{"compound": "Se occupying the Si site at the SiO2/Si(111) boundary, abrupt model", "system": "0.49×10¹⁴ cm⁻²", "method": "r2SCAN meta-GGA", "remark": "another sort of site lies lower; an idealized interface; this method failed its lab check", "segregation energy (from the interior of Si) [eV]": -0.12, "potential step from the dopant (rise of SiO2's bands against Si's) [eV]": -0.44}
{"compound": "Ba0.5Pb0.5HfO3/Sr0.5Pb0.5Zr0.75Sn0.25O3 on LaScO3(001)", "method": "a dielectric-dependent hybrid+SOC", "hole barrier from the first layer into the second [eV]": -0.368, "calculated first layer's gap [eV]": 3.998, "calculated second layer's gap [eV]": 4.206}
{"compound": "interface between largely disordered Al3Pb and amorphous HfO2, with 4.5 O/nm² at the interface", "method": "r2SCAN meta-GGA", "remark": "a learned potential made the glass", "work function of the parted electrode [eV]": 4.412}
{"compound": "HgxZn1−xSe (x = 0.125)/Ge interface grown on Ge(110)", "method": "HSE06+SOC", "remark": "this method failed a lab check: barrier for electrons", "electron barrier from the first layer into the second [eV]": 0.113}
{"compound": "monoclinic MgWO4 (010)/trigonal BeF2 (10-10) junction", "method": "r2SCAN+rVV10 with HSE06 band edges", "valence offset (film less substrate) [eV]": 2.11, "conduction offset (film less substrate) [eV]": -4.14}
{"compound": "Zr5Si3 contact to AlSb (110)", "method": "r2SCAN meta-GGA", "interface energy [J/m²]": 0.96}
{"compound": "In0.4375Al0.5Ga0.0625P/AlxGa1−xAs (x = 0.4375) interface grown on GaAs(110)", "method": "HSE06+SOC", "electron barrier from the first layer into the second [eV]": 0.265, "hole barrier from the first layer into the second [eV]": -0.531, "calculated first layer's gap [eV]": 2.187, "calculated second layer's gap [eV]": 1.921}
{"compound": "1L-PtTe2/1L-MoSTe", "method": "r2SCAN+rVV10 with HSE06 band edges", "remark": "this method failed a lab check: barrier for holes", "hole barrier from the lower sheet into the upper [eV]": -0.285}